Calculations on the orthorhombic Cd₃SSeTe (100) surface (space group Imm2, No. 44) (6.6 Å thin film) with PBEsol+D3(BJ) yield an E_vac − E_VBM of 5.43 eV.
Experiment gives MoO3 (Pnma) an ionisation energy of 9.5 eV. Calculations on a freestanding sheet of MoO₃-II (2-layer-thick film) with optB88-vdW yield an E_vac − E_VBM of 8.52 eV.
With PBEsol, we obtain for the rhombohedral Sc₂O₃ (0001) surface (space group R3̄c, No. 167) (9.4 Å thin film) an E_vac − E_VBM of 8.09 eV.
Calculations on the rhombohedral InBP₂ (112̄0) surface (space group R3m, No. 160) (7.3 Å thin film) with PBEsol yield an E_vac − E_VBM of 5.02 eV.
Calculations on the Ruddlesden-Popper Ba₂ZrO₄ (001) surface (6.7 Å thin film) with PBEsol yield an E_vac − E_VBM of 3.79 eV.
Calculations on a freestanding sheet of monoclinic HfSSe (space group P2₁/m, No. 11) (2-layer-thick film) with rev-vdW-DF2 yield an E_vac − E_VBM of 6.07 eV.
Calculations on a freestanding sheet of 1T-HfSe₂ (space group P3̄m1, No. 164) (2-layer-thick film) with r2SCAN+rVV10 yield an E_vac − E_VBM of 5.82 eV.
Calculations on a freestanding sheet of rhombohedral GeBi₂Se₂Te₂ (space group R3m, No. 160) (1 ML) with LDA (remark: doubtful) yield an E_vac − E_VBM of 5.23 eV.